* CaSn2S3 in P-3m1: DFT (PBEsol) electron band mass 0.19 m_e
* Cs$_{2}$Tl$_{2}$NiPdSe$_{4}$ in Pmm2, orthorhombic, 1:1 superlattice: r2SCAN meta-GGA electron band mass 0.63 m_e